Computed values

PdCo8 in I4/mmm, No. 139, Fe substituting for Co (next to 10 Co and 2 Pd), substituted fraction x = 1/24; r2SCAN; electronic density of states near the Fermi level (within about 0.4 eV) 0.782 states/eV per atom; spin polarisation near the Fermi level -69.37 %; net μ_spin per cell 45.88 μB; highest spin magnetic moment among all atomic sites 2.920 μB
Nb3Co3GeSi2 in P-6, Ga substituting for Si (next to 3 Co and 6 Nb), 25% Ga; LDA; electronic density of states near the Fermi level (within about 0.4 eV) 0.895 states/eV per atom; net μ_spin per cell 0.000 μB; highest spin magnetic moment among all atomic sites 0.000 μB
In2NAs in Pmc21, No. 26, neutral vacancy on the In sublattice (site 1 of 2), supercell of 32 atoms; HSE06; electronic density of states near the Fermi level (within about 0.4 eV) 0.222 states/eV per atom
Al6Ni3Co2Ru in I4mm, No. 107, neutral vacancy on the Ni sublattice (site 2 of 3), supercell of 24 atoms; PBEsol; electronic density of states near the Fermi level (within about 0.4 eV) 0.535 states/eV per atom; net μ_spin per cell 0.000 μB; highest spin magnetic moment among all atomic sites 0.000 μB
HfTi2Al4 in I4/mmm, Pb substituting for Al, 1 in 16; MS2; electronic density of states near the Fermi level (within about 0.4 eV) 0.675 states/eV per atom
La4SbP2Se in P2/m, neutral P-on-Sb antisite, 32-atom cell; HSE06; electronic density of states near the Fermi level (within about 0.4 eV) 0.257 states/eV per atom
Fe2Ir5Rh5 in P-1, neutral Ir vacancy (next to 3 Fe, 3 Ir and 6 Rh), 36-atom cell; PBEsol (remark: not the ground state); electronic density of states near the Fermi level (within about 0.4 eV) 1.148 states/eV per atom; spin polarisation near the Fermi level 3.94 %; net μ_spin per cell 14.6 μB; highest spin magnetic moment among all atomic sites 2.652 μB
In3Cu2Y3 in P31m, No. 157; WC; electronic density of states near the Fermi level (within about 0.4 eV) 0.664 states/eV per atom
CuIrBa2O6 in Fm-3m, No. 225, Co substituting for Cu, substituted fraction x = 1/4; vdW-DF2; electronic density of states near the Fermi level (within about 0.4 eV) 0.731 states/eV per atom; spin polarisation near the Fermi level -0.38 %; net μ_spin per cell 12.58 μB; highest spin magnetic moment among all atomic sites 2.631 μB
InAgAu2Sb in P3m1, No. 156, neutral Sb antisite on the In site, supercell of 30 atoms; AM05; electronic density of states near the Fermi level (within about 0.4 eV) 0.396 states/eV per atom
PtSc6Te2 in P31m, No. 157, neutral vacancy on the Sc sublattice (12-fold site), supercell of 27 atoms; r2SCAN; electronic density of states near the Fermi level (within about 0.4 eV) 0.897 states/eV per atom
PtPbNi2O6 in R3, No. 146, neutral Li interstitial, supercell of 40 atoms; LDA; electronic density of states near the Fermi level (within about 0.4 eV) 0.475 states/eV per atom; spin polarisation near the Fermi level -16.82 %; net μ_spin per cell 0.293 μB; highest spin magnetic moment among all atomic sites 1.102 μB
Ti2N (dititanium nitride) in P-3m1, No. 164, Se substituting for N, substituted fraction x = 1/9; LDA; electronic density of states near the Fermi level (within about 0.4 eV) 0.786 states/eV per atom
CaC2-type yttrium dicarbide, Ba substituting for Y, substituted fraction x = 1/8; r2SCAN; electronic density of states near the Fermi level (within about 0.4 eV) 0.254 states/eV per atom
Mg2PtSn in P4/mmm, Cu substituting for Pt, 1 in 8; revTPSS; electronic density of states near the Fermi level (within about 0.4 eV) 0.348 states/eV per atom
Zn2Pt7Ca3 in C2/m, No. 12; rev-vdW-DF2; electronic density of states near the Fermi level (within about 0.4 eV) 0.512 states/eV per atom
Ir3MnLa2P4 in P-4m2, No. 115, Ti substituting for Mn, substituted fraction x = 1/4; r²SCAN+rVV10; electronic density of states near the Fermi level (within about 0.4 eV) 0.376 states/eV per atom; spin polarisation near the Fermi level 7.68 %; net μ_spin per cell 10.91 μB; highest spin magnetic moment among all atomic sites 3.747 μB
Al2GaY in P4/mmm, No. 123; rev-vdW-DF2; electronic density of states near the Fermi level (within about 0.4 eV) 0.346 states/eV per atom
WSi2C3 in P3m1, No. 156, Sn substituting for C (next to 1 Si and 3 W), 16.7% Sn substitution; PBEsol; electronic density of states near the Fermi level (within about 0.4 eV) 0.348 states/eV per atom
ZrAuGe2 in C2/m, neutral Au interstitial, 32-atom cell; HSE06; electronic density of states near the Fermi level (within about 0.4 eV) 0.318 states/eV per atom
V5RhSi2 in P-4m2, Ru substituting for Rh, 1 in 4; AM05; electronic density of states near the Fermi level (within about 0.4 eV) 0.667 states/eV per atom
Pt7Ir in Fm-3m, No. 225, neutral Ir antisite on the Pt site (next to 2 Ir and 10 Pt), supercell of 32 atoms; OFR2; electronic density of states near the Fermi level (within about 0.4 eV) 1.485 states/eV per atom
GaNbZr in P4/nmm, No. 129, neutral Nb antisite on the Zr site, supercell of 24 atoms; vdW-DF3-opt2; electronic density of states near the Fermi level (within about 0.4 eV) 0.794 states/eV per atom
WLi2F6 in P-31m, No. 162, neutral O interstitial, supercell of 27 atoms; r2SCAN; electronic density of states near the Fermi level (within about 0.4 eV) 0.574 states/eV per atom